First-principles data

| Formula | System | Theory | d(I_ads–Ru_surf), shortest [Å] |
|---|---|---|---|
| I adatom on Ru(0001) with 1.9 MeCp per nm² preadsorbed | lateral cell area: 1.59 nm² | rev-vdW-DF2 | 2.75 |